barium manganese palladium oxide Ba2MnPdO6 in No. 166 by r2SCAN+U -> ⟨V_Bader⟩(Ba) 21.8 Å³, ⟨V_Bader⟩(Mn) 6.7 Å³, ⟨V_Bader⟩(Pd) 10.7 Å³, ⟨V_Bader⟩(O) 12.1 Å³
holmium iron carbide HoFeC2 in No. 38 by r2SCAN -> ⟨V_Bader⟩(Ho) 14.2 Å³, ⟨V_Bader⟩(Fe) 12.1 Å³, ⟨V_Bader⟩(C) 11.0 Å³
Ti-Ni-Al compound Ti2NiAl in No. 139 by r2SCAN -> ⟨V_Bader⟩(Ti) 13.3 Å³, ⟨V_Bader⟩(Ni) 18.2 Å³, ⟨V_Bader⟩(Al) 13.5 Å³
sarcopside-type Co3(PO4)2 in P21/c by r2SCAN+U -> ⟨V_Bader⟩(Co) 9.8 Å³, ⟨V_Bader⟩(P) 2.8 Å³, ⟨V_Bader⟩(O) 13.8 Å³
Hf4AlC2S in P-6m2 by r2SCAN -> ⟨V_Bader⟩(Hf) 13.3 Å³, ⟨V_Bader⟩(Al) 24.5 Å³, ⟨V_Bader⟩(C) 14.1 Å³, ⟨V_Bader⟩(S) 20.0 Å³
lithium indium chloride LiIn3Cl6 in No. 225 by r2SCAN+rVV10 -> ⟨V_Bader⟩(Li) 3.5 Å³, ⟨V_Bader⟩(In) 24.6 Å³, ⟨V_Bader⟩(Cl) 28.6 Å³
TiFeSi in Amm2 by r2SCAN -> ⟨V_Bader⟩(Ti) 9.7 Å³, ⟨V_Bader⟩(Fe) 13.3 Å³, ⟨V_Bader⟩(Si) 16.5 Å³
C14H18N2O5Zn in C2/c by r2SCAN+rVV10 -> ⟨V_Bader⟩(N) 8.8 Å³, ⟨V_Bader⟩(H) 5.2 Å³, ⟨V_Bader⟩(Zn) 10.1 Å³, ⟨V_Bader⟩(C) 8.3 Å³, ⟨V_Bader⟩(O) 15.3 Å³